reduced-density amorphous InGaZnO4 (ρ = 5.24 g cm⁻³), O atom (neighbours Zn at 2.07 Å (which has 4 O), Zn at 2.07 Å (4 O), In at 2.09 Å (4 O), In at 2.21 Å (5 O); 2.73 Å from the defect) at an O vacancy (charge +2; the missing O was bonded to 2 In, 1 Ga and 1 Zn; nearest metals Zn at 1.9 Å, Ga at 2.0 Å, In at 2.3 Å, In at 3.1 Å and In at 3.6 Å) by r²SCAN with half a core hole (remark: such values missed their lab check; a learned potential made the glass; includes a lasting rearrangement of the glass) → O K-edge absorption onset shift relative to the same atom without the defect 0.41 eV, E_centroid(with defect) − E_centroid(without defect) for the same atom's O K-edge absorption 0.00 eV